Calculated properties

With r²SCAN+D3(BJ), we obtain for TiSnTaS₆ (R3, no. 146) a D(E) averaged from about 0.2 eV below to about 0.2 eV above EF of 0.195 states/eV per atom.
With LDA, we obtain for Nb₂AsP (Imm2, no. 44) a D(E) averaged from about 0.2 eV below to about 0.2 eV above EF of 0.171 states/eV per atom, a Hill-averaged shear modulus GH of 112.0 GPa and a VRH Young's modulus of 282.8 GPa.